At the DFT-LDA level, Tl substituting for Al in TiNi2Al (space group P63/mmc) (1 in 8) shows a density of electronic states g(E) within roughly 0.4 eV on either side of the Fermi level of 0.706 states/eV per atom.
According to HSE06 hybrid DFT, Zr2NiGeSi (space group C2/m) has a theoretical electronic band gap of 0.00 eV.
At the r²SCAN+SOC level, the (001) surface of LaZr8 (space group I4/mmm) (d_slab = 9.0 Å) (remark: doubtful) shows a density of electronic states g(E) within roughly 0.2 eV on either side of the Fermi level of 1.695 states/eV per atom.
At the rVV10 level, SbSeCl (space group P2_1/m) shows a unit cell dimension a of 6.046 Å, a lattice parameter b of 4.073 Å, a c-axis lattice parameter of 7.049 Å, a volumetric mass density of 4.519 g/cm3, a nearest-neighbor distance averaged over all atoms of 2.815 Å and an angle β between the conventional lattice vectors a and c of 90.27 degrees.
According to r²SCANh, Cs4MgP2 (space group R-3m) has an average volume per atom of 46.2 Å3/atom.
According to r2SCAN meta-GGA, the (10-11) surface of Rh3In4 (space group R-3m) (11.5 Å film) has a WF of 4.18 eV.
According to HSE06 hybrid DFT, cubic Laves phase LaCo2 has a magnetic moment per atom of 0.65 μB per atom.
At the HSE06 hybrid DFT level, the (110) surface of AgInSn (space group F-43m) (d_slab = 11.7 Å) shows a theoretical electronic band gap of 0.00 eV.